DFT results

Calculations on a metal with a share of the trapped electrons at an O vacancy (charge 0) in low-density amorphous InGaZnO4 (5.53 g/cm³) with HSE06 ΔSCF on r²SCAN geometries (remark: not checked against measurements; a learned potential made the glass; some sites may ionize in a larger cell; some sites include a lasting rearrangement of the glass) yield a shift in In 3d core-electron binding energy (ΔCEBE) from the In average of the film without defects, maximum of 25 indium sites of 0.60 eV, an In 3d XPS BE shift variability between sites where the probed atom is In (1 SD, n = 25) of 0.39 eV, a site-averaged In 3d CLS in 3-fold oxygen coordination (3 sites, site BE minus mean In BE in the defect-free film) of 0.13 eV and a site-averaged In 3d CLS in 4-fold oxygen coordination (20 sites, site BE minus mean In BE in the defect-free film) of -0.44 eV.